DFT-HSE06 run on In3GaSeS3 (Pm, no. 6), -3% biaxial strain in the (001) plane, other dimensions held (remark: without LO-TO splitting) finished: top zone-centre optical mode = 356 cm-1